First-principles data

Q: What does r2SCAN give for Ca5Bi3O12 (11-20) (#189) (2 O termination above 2 Ca and, on the other side, Ca2O2 termination above O)?
A: The average surface formation energy is 1.06 J/m2 and the mean direction-averaged surface stress (tensile positive) is -0.6 N/m.